2H-SnS2 (P-3m1), -2% uniaxial strain along [1-100]; r2SCAN+D3(BJ); average transverse strain 0.543 %
B2NP (P-4m2, tetragonal); GFN1-xTB (tight binding); direction-averaged hole mass mh (harmonic mean) 0.402 m0; arithmetic mean of the Voigt and Reuss shear moduli 190.8 GPa; Hill-averaged Young's modulus 450.6 GPa; elastic constant C11 512.4 GPa; elastic constant C12 48.36 GPa
InVO4 (Cmcm), +0.75% shear strain between [010] and [001]; r2SCAN+rVV10; calculated minimum vertical band gap 3.576 eV
2H-silver gallium oxide; HSE06; calculated band gap 2.1 eV; vs experiment: AgGaO2 (α, R-3m): band gap 2.4 eV
AlGeNi (F-43m, cubic); PBEsol (remark: without LO-TO splitting); top zone-centre optical mode 294 cm-1
GeO8Zr3 (I-42m, tetragonal); r2SCAN+D3(BJ); direction-averaged optical dielectric constant 4.781; static refractive index n(0) averaged over directions 2.187; double refraction (ne − no) -0.084
BeP4SiSnZn (I-4, tetragonal); PBEsol; volume 19 Å^3/atom
Al3CoY2 (Cm, monoclinic); r2SCAN+rVV10; volume 20 Å^3/atom
AlAs2Ga2P (Cm, monoclinic); PBEsol; volume 22 Å^3/atom
Ag2PbS2Se2Sn (C2, monoclinic); TPSS; ΔHf -0.3 eV per atom
Cu2Ga4Sc (R-3m, rhombohedral), in the unit cell of ScIr2Ga4; r2SCAN; mean nearest-neighbor separation 2.530 Å; ⟨dNN⟩ (Cu site, 11-fold coordination) 2.748 Å
Al2RhS6Sc (R-3, rhombohedral); PBEsol; volume 18 Å^3/atom